Computed values

Crystal  Space group  Case  Method  Remark  Result
BiInSe₂  R3m, no. 160  -  r2SCAN+rVV10  -  square root of the per-axis mean-square displacement (MSD) of Bi at 298 K 0.113 angstrom; square root of the per-axis mean-square displacement (MSD) of In at 298 K 0.155 angstrom; square root of the per-axis mean-square displacement (MSD) of Se at 298 K 0.112 angstrom
KCuZrSe₃  Cmcm, no. 63  vacancy on the zirconium sublattice  HSE  -  charge-state transition level (0/−4) referenced to the VBM 0.30 eV; charge-state transition level (0/−4) under the CBM 0.71 eV
chalcopyrite cadmium tin arsenide  I4̄2d, no. 122  cadmium 3d5/2 core state  HSE  -  binding energy with respect to EF 402.25 eV
NbMn₄Rh  F4̄3m, no. 216  -  r²SCAN  -  Curie–Weiss temperature -2010 K
I-43d Bi4Si3O12(110) on Ia-3 Y2O3(110)  -  -  r2SCAN+rVV10 with HSE06 band edges  this method missed its lab check  barrier height for electrons going from the substrate to the film -1.15 eV
BaMg₂IrGa  P4/mmm, no. 123  -  r²SCAN  -  plasma frequency ωp 2.98 eV; Fermi-surface rms average of vF 5.78 ×10⁵ m/s; ρλ 34.4 ×10⁻¹⁶ Ω m²; smallest principal plasma frequency 2.60 eV; largest principal plasma frequency 3.62 eV; resistivity–mean free path product along the best axis 20.6 ×10⁻¹⁶ Ω m²
CsErP₂O₇  P2₁/c, no. 14  at a temperature of 300 K  r²SCAN  -  κ_lat (a axis) 0.96 W/(m K); κ_lat (b axis) 0.87 W/(m K); lattice thermal conductivity along the c axis 1.0 W/(m K)
LiTl₃Np₂S₆  C2/m, no. 12  -  r2SCAN+rVV10  -  nearest-neighbour Np–S distance 2.69 angstrom; nearest-neighbour Li–S distance 2.75 angstrom; nearest-neighbour Tl–S distance 3.17 angstrom
In₀.₃₁₂₅Al₀.₄₃₇₅Ga₀.₂₅N/gallium nitride heterojunction on a (0001) GaN substrate  -  -  HSE06 with spin–orbit coupling  this method failed a lab check: barrier for holes  barrier height for holes going from the first layer to the second layer -0.007 eV
ScGaF₆  Fm3̄m, no. 225  CB electrons  HSE06 with spin–orbit coupling  -  highest power factor normalised by the relaxation time at 600 K 17 ×10¹⁰ W/(m K² s); highest power factor normalised by the relaxation time at 900 K 20 ×10¹⁰ W/(m K² s)
C₆H₃ClN₃S₂Se₂  P2₁2₁2₁, no. 19  -  r2SCAN+rVV10  -  energy above the hull (EAH) 355 meV atom⁻¹; cohesive energy 4.58 eV per atom; mass density 2.54 g/cc
Ba₂AuF₆  Cmce, no. 64  -  r²SCAN  -  electric field gradient Vzz at Au 5.84 ×10²¹ V/m²; η of the EFG at Au 0.57
LaTa₃O₉  C2/m, no. 12  tungsten incorporated on the tantalum sublattice, site multiplicity 4, Wyckoff letter i, coordinates 0.25, 0, 0.73  r2SCAN with HSE06 band edges  further charges may be stable  emission linewidth at 300 K for hole capture by the 0 charge state 0.66 eV
TiIr on 3C-SiC(110)  -  -  r²SCAN  -  γ_int 0.82 J/m^2
Ir₂TaSi  Cmcm, no. 63  193Ir nuclear gamma resonance (NGR) spectrum  r²SCAN  -  ΔEQ(Ir) 1.54 mm/s; electric field gradient Vzz at Ir 9.85 ×10²¹ V/m²; η of the EFG at Ir 0.28
MgNb₂Ir₃  P4/mmm, no. 123  -  r²SCAN  -  electric field gradient Vzz at Nb 0.24 ×10²¹ V/m²
Ag₂Al₂Te₃Se  C2, no. 5  manganese incorporated on the aluminum sublattice, at the allowed chemical potentials that minimize its formation energy  r2SCAN+rVV10 with HSE06 band edges  further charges may be stable  defect formation energy at the valence band maximum (q = 0) 1.03 eV; defect formation energy at the valence band maximum (q = -1) 1.27 eV
Ti₂NbIr  Ama2, no. 40  -  r²SCAN  -  electric field gradient Vzz at Ir 2.92 ×10²¹ V/m²; η of the EFG at Ir 0.93
CaYAuSi₃  Fmmm, no. 69  197Au nuclear gamma resonance (NGR) spectrum  r²SCAN  -  ΔEQ(Au) 1.58 mm/s; electric field gradient Vzz at Au 14.9 ×10²¹ V/m²; η of the EFG at Au 0.12
Sr(IO₃)₂·H₂O  C2/c, no. 15  -  r²SCAN  -  m*_pol (electron) 3.2 m_e
FeNi₆Pt₂  C2/m, no. 12  -  r2SCAN with spin–orbit coupling  -  MAE per unit volume 1.70 MJ/m³; E_MAE 0.16 meV per magnetic atom; μ₀H_a 4.8 T; dimensionless magnetic hardness (κ) 1.65; upper bound on (BH)_max 157 kJ/m³
Mn₂Pd₅Au  Pbam, no. 55  -  r²SCAN  -  magnitude of e²qQ/h at the Au site 108 MHz; highest nuclear quadrupole resonance frequency of gold 54.6 MHz
CrCoNi14  Amm2  -  r2SCAN with spin–orbit coupling  -  MAE per unit volume 0.15 MJ/m³; E_MAE 0.010 meV per magnetic atom; μ₀H_a 0.38 T; dimensionless magnetic hardness (κ) 0.44; upper bound on (BH)_max 184 kJ/m³
La₈AuIn₂  C2/m, no. 12  -  r²SCAN  -  electric field gradient Vzz at Au 11.5 ×10²¹ V/m²; η of the EFG at Au 0.38; magnitude of e²qQ/h at the Au site 152 MHz; highest nuclear quadrupole resonance frequency of gold 77.8 MHz